{"formula": "LiTaO3", "sg": "R3c", "case": "LiNbO3-type structure, in tension along [10-11], other stresses relaxed", "xc": "DFT (PBEsol)", "remark": "not checked against measurements; the functionals may not fail in the same way; in r2SCAN an instability sets in before the peak", "nominal tensile strain at the stress maximum [%]": 7.9}